DFT results

MnIrCoGe (F-43m) by PET-OMat-S (machine-learned potential) => longitudinal sound velocity vl (polycrystalline) 4.835 km s⁻¹, polycrystalline shear wave velocity 2.396 km s⁻¹, elastic Debye temperature θD 338.4 K
B3 TiN by r2SCAN => longitudinal sound velocity vl (polycrystalline) 8.884 km s⁻¹, polycrystalline shear wave velocity 4.633 km s⁻¹, elastic Debye temperature θD 673.3 K; vs lab value: TiN (Fm-3m): longitudinal speed of sound = 9.4 km/s (Brillouin scattering), transverse speed of sound = 5.72 km/s (Brillouin scattering), Debye temperature = 650 K
VFePt2 (P4/mmm) by PBEsol (remark: doubtful) => longitudinal sound velocity vl (polycrystalline) 5.279 km s⁻¹, polycrystalline shear wave velocity 3.055 km s⁻¹, elastic Debye temperature θD 423.6 K
tetragonal Pt₇PdSi₄ (I4̄2m, #121) by PBEsol => longitudinal sound velocity vl (polycrystalline) 4.777 km s⁻¹, polycrystalline shear wave velocity 2.319 km s⁻¹, elastic Debye temperature θD 312.8 K
Mg3Hf4Zr2 (P-1) by r2SCAN => longitudinal sound velocity vl (polycrystalline) 4.335 km s⁻¹, polycrystalline shear wave velocity 2.569 km s⁻¹, elastic Debye temperature θD 298.4 K
tetragonal Ru₄La₄Si₃Ge (I4mm, #107) by PBEsol => longitudinal sound velocity vl (polycrystalline) 4.257 km s⁻¹, polycrystalline shear wave velocity 2.367 km s⁻¹, elastic Debye temperature θD 284.8 K
orthorhombic Mg₂LiNaB₂N₄ (C222, #21) by BLYP => longitudinal sound velocity vl (polycrystalline) 7.378 km s⁻¹, polycrystalline shear wave velocity 3.395 km s⁻¹, elastic Debye temperature θD 471.8 K
trigonal Si₇C₅ (P31m, #157) by PET-OMAD-S (machine-learned potential) => longitudinal sound velocity vl (polycrystalline) 11.14 km s⁻¹, polycrystalline shear wave velocity 6.989 km s⁻¹, elastic Debye temperature θD 1011 K
monoclinic YLaRbKTe₄ (P2/m, #10) by PBEsol => longitudinal sound velocity vl (polycrystalline) 3.209 km s⁻¹, polycrystalline shear wave velocity 1.828 km s⁻¹, elastic Debye temperature θD 181.5 K
VPt5 (Cmmm) by PBEsol => longitudinal sound velocity vl (polycrystalline) 4.667 km s⁻¹, polycrystalline shear wave velocity 2.350 km s⁻¹, elastic Debye temperature θD 320.9 K
Zr6In3CAs2 (Cm) by PBEsol => longitudinal sound velocity vl (polycrystalline) 4.935 km s⁻¹, polycrystalline shear wave velocity 2.761 km s⁻¹, elastic Debye temperature θD 333.3 K
Ru7Cu (Fm-3m) by PBEsol => longitudinal sound velocity vl (polycrystalline) 6.640 km s⁻¹, polycrystalline shear wave velocity 3.686 km s⁻¹, elastic Debye temperature θD 517.1 K
trigonal Rh₉Ta₂Zr (P3̄m1, #164) by PBEsol => longitudinal sound velocity vl (polycrystalline) 6.037 km s⁻¹, polycrystalline shear wave velocity 3.434 km s⁻¹, elastic Debye temperature θD 466.9 K
orthorhombic Ag₂Au₂Mg₄SrBa (Amm2, #38) by PBEsol => longitudinal sound velocity vl (polycrystalline) 3.317 km s⁻¹, polycrystalline shear wave velocity 1.612 km s⁻¹, elastic Debye temperature θD 186.0 K
rhombohedral CoFe₂Mn (R3̄m, #166) by PBEsol (remark: doubtful) => longitudinal sound velocity vl (polycrystalline) 6.714 km s⁻¹, polycrystalline shear wave velocity 3.921 km s⁻¹, elastic Debye temperature θD 595.6 K
SnCoGe (F-43m) by PET-OMat-S (machine-learned potential) => longitudinal sound velocity vl (polycrystalline) 4.295 km s⁻¹, polycrystalline shear wave velocity 2.004 km s⁻¹, elastic Debye temperature θD 259.0 K
tetragonal GaInMn₂ (P4/mmm, #123) by PBEsol => longitudinal sound velocity vl (polycrystalline) 5.010 km s⁻¹, polycrystalline shear wave velocity 2.747 km s⁻¹, elastic Debye temperature θD 374.5 K
Fr2PdH6 (Fm-3m) by PET-MAD-S 1.6 (machine-learned potential) => longitudinal sound velocity vl (polycrystalline) 1.805 km s⁻¹, polycrystalline shear wave velocity 0.963 km s⁻¹, elastic Debye temperature θD 111.6 K
orthorhombic TiZrHf₂Si₂ (Fmm2, #42) by PBEsol => longitudinal sound velocity vl (polycrystalline) 5.634 km s⁻¹, polycrystalline shear wave velocity 3.375 km s⁻¹, elastic Debye temperature θD 427.0 K
orthorhombic InSc₅Hf₃ (Imm2, #44) by PBEsol => longitudinal sound velocity vl (polycrystalline) 4.171 km s⁻¹, polycrystalline shear wave velocity 2.260 km s⁻¹, elastic Debye temperature θD 267.3 K
trigonal In₃Pt₂Pd (P3̄m1, #164) by PBEsol => longitudinal sound velocity vl (polycrystalline) 3.568 km s⁻¹, polycrystalline shear wave velocity 1.233 km s⁻¹, elastic Debye temperature θD 161.1 K
monoclinic WMoNb₄C₂N₄ (Cm, #8) by PBEsol => longitudinal sound velocity vl (polycrystalline) 8.221 km s⁻¹, polycrystalline shear wave velocity 4.867 km s⁻¹, elastic Debye temperature θD 731.2 K
monoclinic V₂SiGe (P2₁, #4) by PBEsol => longitudinal sound velocity vl (polycrystalline) 6.938 km s⁻¹, polycrystalline shear wave velocity 3.790 km s⁻¹, elastic Debye temperature θD 529.2 K
Pb3SrO4 (Pm-3m) by LDA => longitudinal sound velocity vl (polycrystalline) 4.357 km s⁻¹, polycrystalline shear wave velocity 2.313 km s⁻¹, elastic Debye temperature θD 300.7 K
monoclinic Au₂KCs₃AsP (Pm, #6) by PBEsol => longitudinal sound velocity vl (polycrystalline) 2.193 km s⁻¹, polycrystalline shear wave velocity 1.086 km s⁻¹, elastic Debye temperature θD 113.2 K
tetragonal AlEuSr₂ (P4mm, #99) by PBEsol => longitudinal sound velocity vl (polycrystalline) 3.070 km s⁻¹, polycrystalline shear wave velocity 1.872 km s⁻¹, elastic Debye temperature θD 184.3 K
SrZnCdF6 (P312) by SOGGA => longitudinal sound velocity vl (polycrystalline) 4.593 km s⁻¹, polycrystalline shear wave velocity 2.186 km s⁻¹, elastic Debye temperature θD 294.7 K
orthorhombic NiZrSi (Imma, #74) by PBEsol => longitudinal sound velocity vl (polycrystalline) 6.754 km s⁻¹, polycrystalline shear wave velocity 3.849 km s⁻¹, elastic Debye temperature θD 527.6 K
3C-SiC (F4̄3m, #216) by r2SCAN => longitudinal sound velocity vl (polycrystalline) 12.45 km s⁻¹, polycrystalline shear wave velocity 7.963 km s⁻¹, elastic Debye temperature θD 1196 K; vs lab value: longitudinal speed of sound = 11.2 km/s (cubic), Debye temperature = 1200 K (3C); SiC (phase not stated): transverse speed of sound = 7.54 km/s (ceramic, armour-grade tile, density 3.152 g/cm3, ultrasonic)
cubic Al₈NiCu₃ (Pm3̄m, #221) by PET-OMat-S (machine-learned potential) => longitudinal sound velocity vl (polycrystalline) 5.988 km s⁻¹, polycrystalline shear wave velocity 3.118 km s⁻¹, elastic Debye temperature θD 413.6 K
cubic ZnMg₃Se₄ (P4̄3m, #215) by PET-OMAD-S (machine-learned potential) => longitudinal sound velocity vl (polycrystalline) 4.328 km s⁻¹, polycrystalline shear wave velocity 2.038 km s⁻¹, elastic Debye temperature θD 233.0 K
cubic Ti₃MgC (Pm3̄m, #221) by PET-MAD-S 1.6 (machine-learned potential) => longitudinal sound velocity vl (polycrystalline) 8.458 km s⁻¹, polycrystalline shear wave velocity 4.823 km s⁻¹, elastic Debye temperature θD 642.4 K